t-phase (P42/nmc) Hf0.5Zr0.5O2 with Y and Ti dopants on 12.5% and 6.25% of the cation sites and compensating vacancies on 3.12% of the O sublattice (stress-free, one quasi-random Hf13Zr13Y4Ti2O62 cell) was studied in DFT-LDA (remark: the same calculation in r2SCAN+rVV10 missed its lab check), where its direction-averaged clamped-strain static permittivity equals 41.3, its lowest eigenvalue of the clamped static dielectric tensor equals 23.5, its second-largest principal static permittivity at constant strain equals 35.0 and its maximum principal static dielectric constant, strain-clamped equals 65.3.
tetragonal (P42/nmc) HfO2 with Sn on 6.25% of the cation sites and uncompensated vacancies on 1.56% of the O sites (stress-free, one quasi-random Hf30Sn2O63 cell) was studied in DFT-LDA (remark: the same calculation in r2SCAN+rVV10 missed its lab check; the tetragonal cell is distorted, and is tetragonal only on average), where its direction-averaged clamped-strain static permittivity equals 34.2, its lowest eigenvalue of the clamped static dielectric tensor equals 20.5, its second-largest principal static permittivity at constant strain equals 38.5 and its maximum principal static dielectric constant, strain-clamped equals 43.7.
Within r2SCAN meta-GGA, monoclinic (P21/c) Hf0.5Zr0.5O2 with Al on 12.5% of the cation sites and F on 6.25% of the anion sites (stress-free, one quasi-random Hf14Zr14Al4O60F4 cell) is found to have a direction-averaged clamped-strain static permittivity of 18.0, a lowest eigenvalue of the clamped static dielectric tensor of 15.2, a second-largest principal static permittivity at constant strain of 18.7 and a maximum principal static dielectric constant, strain-clamped of 20.3.
t-phase (P42/nmc) ZrO2 with Y and Ge dopants on 6.25% and 3.12% of the cation sites and compensating vacancies on 1.56% of the O sublattice (stress-free, one quasi-random Zr29Y2GeO63 cell) was studied in DFT (PBEsol) (remark: the same calculation in r2SCAN+rVV10 missed its lab check), where its direction-averaged clamped-strain static permittivity equals 36.5, its lowest eigenvalue of the clamped static dielectric tensor equals 23.6, its second-largest principal static permittivity at constant strain equals 40.6 and its maximum principal static dielectric constant, strain-clamped equals 45.4.
m-HfO2 (space group P21/c) with substitutional La at 6.25% and Si at 3.12% of cation sites plus charge-compensating vacancies at 1.56% of O sites (stress-free, one quasi-random Hf29La2SiO63 cell) was studied in r2SCAN+rVV10, where its direction-averaged clamped-strain static permittivity equals 18.2, its lowest eigenvalue of the clamped static dielectric tensor equals 15.2, its second-largest principal static permittivity at constant strain equals 18.8 and its maximum principal static dielectric constant, strain-clamped equals 20.6.
monoclinic P21/c ZrO2 co-doped with Sr (3.12%) and Mo (3.12%) on the cation sublattice (stress-free, one quasi-random Zr30SrMoO64 cell) was studied in HSE06 hybrid DFT, where its direction-averaged clamped-strain static permittivity equals 20.5, its lowest eigenvalue of the clamped static dielectric tensor equals 16.8, its second-largest principal static permittivity at constant strain equals 21.4 and its maximum principal static dielectric constant, strain-clamped equals 23.5.
Within r2SCAN+rVV10, vacancy-compensated Al-doped Pca2₁ Hf0.5Zr0.5O2, Al on 6.25% of cation sites and vacancies on 1.56% of O sites ((001) film at -3% biaxial strain, one quasi-random Hf15Zr15Al2O63 cell) (remark: not checked against measurements) is found to have a direction-averaged clamped-strain static permittivity of 22.5, a static dielectric constant normal to the film at fixed strain of 27.1, an orientationally averaged ε∞ of 4.82, a clamped static relative permittivity along a (long axis) of 18.8, a constant-strain static dielectric constant, b-axis component of 21.8 and an εcc(0) at fixed strain, c being the polar axis of 27.1.
t-phase Hf0.5Zr0.5O2 (space group P42/nmc) with 6.25 cation% Si (clamped to the polar phase's (001) plane at -2% biaxial strain, in its own lowest orientation, one quasi-random Hf15Zr15Si2O64 cell) was studied in DFT-LDA (remark: the same calculation in r2SCAN+rVV10 missed its lab check; the tetragonal cell is distorted, and is tetragonal only on average), where its direction-averaged clamped-strain static permittivity equals 26.0, its out-of-plane static permittivity at constant strain, with the four-fold axis perpendicular to the film equals 20.2, its lowest eigenvalue of the clamped static dielectric tensor equals 19.6, its second-largest principal static permittivity at constant strain equals 26.7 and its maximum principal static dielectric constant, strain-clamped equals 31.6.
Within HSE06 hybrid DFT, monoclinic (P21/c) HfO2 with La on 6.25% of cation sites and F on 3.12% of anion sites (stress-free, one quasi-random Hf30La2O62F2 cell) is found to have a direction-averaged clamped-strain static permittivity of 18.0, a lowest eigenvalue of the clamped static dielectric tensor of 15.3, a second-largest principal static permittivity at constant strain of 18.4 and a maximum principal static dielectric constant, strain-clamped of 20.2.
Within r2SCAN meta-GGA, HfO2 with the monoclinic P21/c structure, Sc acceptors on 6.25% of the cation sublattice, O-site vacancies (1.56%) providing charge compensation (stress-free, one quasi-random Hf30Sc2O63 cell) is found to have a direction-averaged clamped-strain static permittivity of 17.4, a lowest eigenvalue of the clamped static dielectric tensor of 14.7, a second-largest principal static permittivity at constant strain of 18.1 and a maximum principal static dielectric constant, strain-clamped of 19.5.
ZrO2 with the monoclinic P21/c structure, In acceptors on 6.25% of the cation sublattice, O-site vacancies (1.56%) providing charge compensation (clamped to the polar phase's (001) plane at +2% biaxial strain, in its own lowest orientation, one quasi-random Zr30In2O63 cell) was studied in DFT (PBEsol) (remark: not checked against measurements), where its direction-averaged clamped-strain static permittivity equals 20.2, its clamped out-of-plane static permittivity, with the long and twofold axes both in the film plane equals 22.8, its orientationally averaged ε∞ equals 5.23, its lowest eigenvalue of the clamped static dielectric tensor equals 17.0, its second-largest principal static permittivity at constant strain equals 20.8 and its maximum principal static dielectric constant, strain-clamped equals 22.8.
Within DFT (PBEsol), monoclinic (P21/c) Hf0.5Zr0.5O2 with Ca on 3.12% of the cation sites and compensating vacancies on 1.56% of the O sites (stress-free, one quasi-random Zr16Hf15CaO63 cell) is found to have a direction-averaged clamped-strain static permittivity of 19.2, a lowest eigenvalue of the clamped static dielectric tensor of 16.0, a second-largest principal static permittivity at constant strain of 20.1 and a maximum principal static dielectric constant, strain-clamped of 21.6.
Within r2SCAN+rVV10 with PBEsol's Born charges and ε∞, a coherent rutile TiO2/GeO2 multilayer with periodic (001) stacking (5 and 1 cation planes in turn, stress-free, space group C2/m, the ideal rutile cell's axes a ≤ b, single domain at 0 K and fixed strain) (remark: this method missed its lab check; undoped rutile TiO2 comes out much too soft) is found to have a Tr(ε_static)/3 of 141, a zero-frequency relative permittivity along the layer normal of 144, a total (electronic + ionic) dielectric constant along a of 139, a zero-frequency dielectric constant for E ∥ b of 139 and a static dielectric tensor component εcc of 144.
polar orthorhombic (Pca21) HfO2 ((101) film at -3% biaxial strain) was studied in DFT (PBEsol) (remark: not checked against measurements), where its direction-averaged clamped-strain static permittivity equals 21.1, its static dielectric constant normal to the film at fixed strain equals 22.6, its orientationally averaged ε∞ equals 5.16, its clamped static relative permittivity along a (long axis) equals 19.3, its constant-strain static dielectric constant, b-axis component equals 21.4 and its εcc(0) at fixed strain, c being the polar axis equals 22.5.
Within DFT (PBEsol), t-Hf0.5Zr0.5O2 (P42/nmc) (clamped to the polar phase's (011) plane at +1% biaxial strain, in its own lowest orientation, one quasi-random Hf16Zr16O64 cell) (remark: the same calculation in r2SCAN+rVV10 missed its lab check; linear only in small fields; functionals disagree widely) is found to have a direction-averaged clamped-strain static permittivity of 85.1, a clamped static out-of-plane κ for a fourfold axis lying in the film plane of 66.2, a lowest eigenvalue of the clamped static dielectric tensor of 18.6, a second-largest principal static permittivity at constant strain of 66.2 and a maximum principal static dielectric constant, strain-clamped of 170.3.
Within DFT (PBEsol), t-phase HfO2 (space group P42/nmc) with 50 cation% Zr (stress-free, one quasi-random Hf16Zr16O64 cell) (remark: the same calculation in r2SCAN+rVV10 missed its lab check; functionals disagree widely) is found to have a direction-averaged clamped-strain static permittivity of 63.5, a lowest eigenvalue of the clamped static dielectric tensor of 18.8, a second-largest principal static permittivity at constant strain of 84.2 and a maximum principal static dielectric constant, strain-clamped of 87.6.
Gd,Ge-codoped polar orthorhombic (Pca2_1) HfO2 with Gd on 12.5% and Ge on 6.25% of the cation sites and compensating vacancies on 3.12% of the O sites (stress-free, one quasi-random Hf26Gd4Ge2O62 cell) was studied in DFT-LDA, where its direction-averaged clamped-strain static permittivity equals 23.5, its clamped static relative permittivity along a (long axis) equals 21.7, its constant-strain static dielectric constant, b-axis component equals 24.0 and its εcc(0) at fixed strain, c being the polar axis equals 24.6.
Within r2SCAN meta-GGA, vacancy-compensated La-doped Pca2₁ ZrO2, La on 12.5% of cation sites and vacancies on 3.12% of O sites ((111) film at 0% biaxial strain, one quasi-random Zr28La4O62 cell) (remark: not checked against measurements; the polar phase is strongly distorted) is found to have a direction-averaged clamped-strain static permittivity of 30.8, a static dielectric constant normal to the film at fixed strain of 27.9, an orientationally averaged ε∞ of 4.91, a clamped static relative permittivity along a (long axis) of 24.3, a constant-strain static dielectric constant, b-axis component of 32.2 and an εcc(0) at fixed strain, c being the polar axis of 35.8.
Within r2SCAN+rVV10 with PBEsol's Born charges and ε∞, SrTiO3 (perovskite, 4 f.u. cell, 1 La in place of Sr, 1 N in place of O) (lowest arrangement found, stress-free, space group P1, pseudocubic axes a ≤ b ≤ c, single domain at 0 K and fixed strain) (remark: this method missed its lab check; the cell is polar, so this may be a frozen ferroelectric's response; omits the quantum motion that keeps real SrTiO3 non-polar) is found to have a Tr(ε_static)/3 of 208, a total (electronic + ionic) dielectric constant along a of 209, a zero-frequency dielectric constant for E ∥ b of 126 and a static dielectric tensor component εcc of 290.
Within HSE06 hybrid DFT, tetragonal (P42/nmc) Hf0.5Zr0.5O2 with Bi on 12.5% of the cation sites and compensating vacancies on 3.12% of the O sites (stress-free, one quasi-random Hf14Zr14Bi4O62 cell) (remark: the same calculation in r2SCAN+rVV10 missed its lab check; the tetragonal cell is distorted, and is tetragonal only on average) is found to have a direction-averaged clamped-strain static permittivity of 35.9, a lowest eigenvalue of the clamped static dielectric tensor of 23.3, a second-largest principal static permittivity at constant strain of 36.5 and a maximum principal static dielectric constant, strain-clamped of 47.7.
P42/nmc tetragonal ZrO2, Sc on 6.25% of cation sites, compensating O vacancies on 1.56% of O sites (clamped to the polar phase's (001) plane at -3% biaxial strain, in its own lowest orientation, one quasi-random Zr30Sc2O63 cell) was studied in DFT (PBEsol) (remark: the same calculation in r2SCAN+rVV10 missed its lab check), where its direction-averaged clamped-strain static permittivity equals 38.4, its out-of-plane static permittivity at constant strain, with the four-fold axis perpendicular to the film equals 20.4, its lowest eigenvalue of the clamped static dielectric tensor equals 20.4, its second-largest principal static permittivity at constant strain equals 42.9 and its maximum principal static dielectric constant, strain-clamped equals 51.8.
P42/nmc tetragonal ZrO2, Bi on 18.8% of cation sites, compensating O vacancies on 4.69% of O sites (stress-free, one quasi-random Zr26Bi6O61 cell) was studied in HSE06 hybrid DFT (remark: the same calculation in r2SCAN+rVV10 missed its lab check; the tetragonal cell is distorted, and is tetragonal only on average; the cell is held, and may deform if free), where its direction-averaged clamped-strain static permittivity equals 45.9, its lowest eigenvalue of the clamped static dielectric tensor equals 39.9, its second-largest principal static permittivity at constant strain equals 47.7 and its maximum principal static dielectric constant, strain-clamped equals 50.2.
Within r2SCAN+rVV10 with PBEsol's Born charges and ε∞, rutile TiO2 with 1 Ba for Ti and 1 O vacancy in 16 formula units (lowest arrangement found, stress-free, space group P1, the ideal rutile cell's axes a ≤ b, single domain at 0 K and fixed strain) (remark: this method missed its lab check; the rutile cell is partly reconstructed; the rutile cell can't hold a distortion that may lower it; the cell is polar, so this may be a frozen ferroelectric's response; undoped rutile TiO2 comes out much too soft) is found to have a Tr(ε_static)/3 of 61.8, a total (electronic + ionic) dielectric constant along a of 50.2, a zero-frequency dielectric constant for E ∥ b of 60.0 and a static dielectric tensor component εcc of 75.3.
polar orthorhombic (Pca21) Hf0.5Zr0.5O2 with Ce on 6.25% of the cation sites ((111) film at +2% biaxial strain, one quasi-random Hf15Zr15Ce2O64 cell) was studied in r2SCAN meta-GGA (remark: not checked against measurements), where its direction-averaged clamped-strain static permittivity equals 27.9, its static dielectric constant normal to the film at fixed strain equals 26.4, its orientationally averaged ε∞ equals 5.00, its clamped static relative permittivity along a (long axis) equals 22.7, its constant-strain static dielectric constant, b-axis component equals 30.4 and its εcc(0) at fixed strain, c being the polar axis equals 30.5.